Simulation summary

atomic N adsorbed on hydroxylated monoclinic HfO2(-111), with 2.3 terminal OH and 2.3 bridging OH per nm², coverage 0.76 per nm²
functional: r2SCAN+rVV10
remark: a bond of the surface opens
E_def(surface): 3.45 eV
interaction term of the adsorption energy, with adsorbate and surface in their deformed geometries: -5.11 eV
nonlocal dispersion contribution to the adsorption energy: -0.10 eV
ZPE change on adsorption: 0.11 eV
harmonic wavenumber of the highest-frequency adsorbate mode: 1177 1/cm

SF6 adsorbed on Si(100)-(2×1), with one H on each dimer atom, coverage 0.85 per nm², intact
functional: r2SCAN+rVV10
remark: at best metastable, as a reacted form is lower in r2SCAN+rVV10
E_def(surface): 0.00 eV
distortion energy of the adsorbate, E_dist,ads: 0.00 eV
interaction term of the adsorption energy, with adsorbate and surface in their deformed geometries: -0.23 eV
nonlocal dispersion contribution to the adsorption energy: -0.19 eV